Simulation summary

With r2SCAN, we obtain for sulfur substituted for aluminum at the symmetrical Σ11 (113)[1-10] tilt boundary in Al3Sc with the L1_2 structure (one solute per 1.11 nm² of GB, occupying the most loosely packed Al site) (remark: not checked against measurements) an impurity segregation energy with respect to a substitutional lattice site in bulk Al3Sc (negative if bound) of -1.01 eV.
With r2SCAN, we obtain for the Mn_Sc substitutional defect at the coincidence interface between Al3Sc(111) and O-terminated SiO2(0001) (α-quartz) (solute coverage 1 atom per 0.87 nm², 3:4 coincidence cell, 30° rotation, SiO2 strained 1.7% and 1.7%) (remark: not checked against measurements; an idealized interface, with no sites tried inside the SiO2; the partner has distorted; a lower structure may exist) a ΔE_seg for the lowest-energy segregation site, bulk Al3Sc substitutional reference (negative = attractive) of -0.39 eV.